DFT results

compound	case	theory	remark	result
an isolated pair of neutral Ti and Mn atoms	lowest electronic state found, the interaction energy over the bare nuclei's repulsion	scalar-relativistic r2SCAN	not checked against measurements; r2SCAN's free Ti atom has a configuration that isn't the lowest in CCSD(T)	screening function (1.4 Å apart) 0.000334; screening function (1.5 Å apart) 3.88e-05; screening function (1.6 Å apart) -0.000160; screening function (1.8 Å apart) -0.000304
neutral Fe atom interacting with a neutral Cu atom in vacuum	lowest electronic state found, the interaction energy over the bare nuclei's repulsion	scalar-relativistic r2SCAN	not checked against measurements	screening function (0.6 Å apart) 0.0340; screening function (0.7 Å apart) 0.0223; screening function (0.8 Å apart) 0.0152; screening function (0.9 Å apart) 0.0104; screening function (1 Å apart) 0.00701; screening function (1.1 Å apart) 0.00469
neutral Cl atom interacting with a neutral Mn atom in vacuum	lowest electronic state found, the interaction energy over the bare nuclei's repulsion	scalar-relativistic r2SCAN	not checked against measurements	screening function (1.1 Å apart) 0.00749; screening function (1.2 Å apart) 0.00518; screening function (1.3 Å apart) 0.00341; screening function (1.4 Å apart) 0.00207; screening function (1.5 Å apart) 0.00107; screening function (1.6 Å apart) 0.000323
an isolated pair of neutral C and Br atoms	lowest electronic state found, the interaction energy over the bare nuclei's repulsion	scalar-relativistic r2SCAN	not checked against measurements	screening function (0.4 Å apart) 0.116; screening function (0.45 Å apart) 0.0936; screening function (0.5 Å apart) 0.0766; screening function (0.6 Å apart) 0.0531; screening function (0.7 Å apart) 0.0382; screening function (0.8 Å apart) 0.0274
neutral Sc atom interacting with a neutral Ba atom in vacuum	lowest electronic state found, the interaction energy over the bare nuclei's repulsion	scalar-relativistic r2SCAN	not checked against measurements	screening function (1.2 Å apart) 0.00584; screening function (1.3 Å apart) 0.00435; screening function (1.4 Å apart) 0.00326; screening function (1.5 Å apart) 0.00242; screening function (1.6 Å apart) 0.00176; screening function (1.8 Å apart) 0.000882
neutral La atom interacting with a neutral Pt atom in vacuum	lowest electronic state found, the interaction energy over the bare nuclei's repulsion	scalar-relativistic r2SCAN	not checked against measurements	screening function (0.9 Å apart) 0.00753; screening function (1 Å apart) 0.00513; screening function (1.1 Å apart) 0.00346
neutral Sb atom interacting with a neutral Cs atom in vacuum	lowest electronic state found, the interaction energy over the bare nuclei's repulsion	scalar-relativistic r2SCAN	not checked against measurements	screening function (2.4 Å apart) 9.26e-05; screening function (2.6 Å apart) 3.16e-05; screening function (2.8 Å apart) -3.02e-05; screening function (3 Å apart) -6.75e-05
neutral Xe atom interacting with a neutral Bi atom in vacuum	lowest electronic state found, the interaction energy over the bare nuclei's repulsion	scalar-relativistic r2SCAN	not checked against measurements	screening function (0.4 Å apart) 0.0585; screening function (0.45 Å apart) 0.0464; screening function (0.5 Å apart) 0.0376; screening function (0.6 Å apart) 0.0253; screening function (0.7 Å apart) 0.0173; screening function (0.8 Å apart) 0.0123
neutral S atom interacting with a neutral V atom in vacuum	lowest electronic state found, the interaction energy over the bare nuclei's repulsion	scalar-relativistic r2SCAN	not checked against measurements; r2SCAN's free V atom has a configuration that isn't the lowest in CCSD(T)	screening function (1.4 Å apart) 0.00215; screening function (1.5 Å apart) 0.000879; screening function (1.6 Å apart) -7.49e-05; screening function (1.8 Å apart) -0.00125
neutral Cu atom interacting with a neutral Cd atom in vacuum	lowest electronic state found, the interaction energy over the bare nuclei's repulsion	scalar-relativistic r2SCAN	not checked against measurements	screening function (0.3 Å apart) 0.130; screening function (0.35 Å apart) 0.102; screening function (0.4 Å apart) 0.0813; screening function (0.45 Å apart) 0.0659; screening function (0.5 Å apart) 0.0527; screening function (0.6 Å apart) 0.0332
neutral He atom interacting with a neutral Cl atom in vacuum	lowest electronic state found, the interaction energy over the bare nuclei's repulsion	scalar-relativistic r2SCAN	not checked against measurements	screening function (0.6 Å apart) 0.0830; screening function (0.7 Å apart) 0.0572; screening function (0.8 Å apart) 0.0412; screening function (0.9 Å apart) 0.0314; screening function (1 Å apart) 0.0244; screening function (1.1 Å apart) 0.0190
an isolated pair of neutral Sc and Kr atoms	lowest electronic state found, the interaction energy over the bare nuclei's repulsion	scalar-relativistic r2SCAN	not checked against measurements	screening function (3.25 Å apart) 3.09e-05; screening function (3.5 Å apart) 1.82e-05
neutral Zn atom interacting with a neutral Sb atom in vacuum	lowest electronic state found, the interaction energy over the bare nuclei's repulsion	scalar-relativistic r2SCAN	not checked against measurements	screening function (1.3 Å apart) 0.00251; screening function (1.4 Å apart) 0.00175; screening function (1.5 Å apart) 0.00122; screening function (1.6 Å apart) 0.000840; screening function (1.8 Å apart) 0.000374; screening function (2 Å apart) 0.000141
neutral N atom interacting with a neutral Co atom in vacuum	lowest electronic state found, the interaction energy over the bare nuclei's repulsion	scalar-relativistic r2SCAN	not checked against measurements; r2SCAN's free Co atom has a configuration that isn't the lowest in CCSD(T)	screening function (1.2 Å apart) 0.000873; screening function (1.3 Å apart) -0.000345; screening function (1.4 Å apart) -0.00119
an isolated pair of neutral Cs and Ta atoms	lowest electronic state found, the interaction energy over the bare nuclei's repulsion	scalar-relativistic r2SCAN	not checked against measurements	screening function (0.9 Å apart) 0.00764; screening function (1 Å apart) 0.00547; screening function (1.1 Å apart) 0.00394
neutral I atom interacting with a neutral Re atom in vacuum	lowest electronic state found, the interaction energy over the bare nuclei's repulsion	scalar-relativistic r2SCAN	not checked against measurements; lacks spin-orbit coupling, which matters here	screening function (1.2 Å apart) 0.00283; screening function (1.3 Å apart) 0.00204; screening function (1.4 Å apart) 0.00144; screening function (1.5 Å apart) 0.00101; screening function (1.6 Å apart) 0.000692; screening function (1.8 Å apart) 0.000276